Calculated properties

When the reaction HCOOH* → CHOH* + O* on Ru(10-15) precovered with 1.2 dmbd per nm² (1.69 nm² cell, dmbd: 2,3-dimethylbutadiene) is calculated with rev-vdW-DF2 (remark: this method missed its lab check on clean surfaces' barriers; the clean surface was searched harder than the layer; the clean surface's cell may differ in width), the energy of the transition state less that on the clean surface, both relative to the gas is -0.02 eV.

We ran transition-state theory on r2SCAN+rVV10 on the reaction B-O + HBr → B-Br + H-O of one molecule with one B-O bond in B- and P-doped silica glass with B:P:Si = 3:2:14 (simulated as Si28B6P4O75) (at one 1.35 Å bond picked as typical, with the attacked B bonded to 3 O, and the leaving O to 1 B and 1 Si at an angle of 142° to the bond) (remark: not checked against measurements; the glass is a bond-switching model; may be several orders of magnitude too high; the highest of 2 saddles; no tunnelling or back reaction) and found that its log10 of the rate constant in s⁻¹ (once the molecule is beside the bond, 25 °C) is -14.9 and its log10 of the rate per bond in s⁻¹ (in equilibrium with the gas at 1 bar, 25 °C) is -21.8.